r2SCAN meta-GGA gives Ag₂RuV [P4/nmm, #129] a ⟨V_Bader⟩(V) of 9.9 Å³, a ⟨V_Bader⟩(Ru) of 17.4 Å³ and a ⟨V_Bader⟩(Ag) of 17.2 Å³. r²SCAN+rVV10 gives LaS₆Yb₃ [P2₁/m, #11] a ⟨V_Bader⟩(La) of 20.2 Å³, a ⟨V_Bader⟩(Yb) of 14.4 Å³ and a ⟨V_Bader⟩(S) of 27.8 Å³.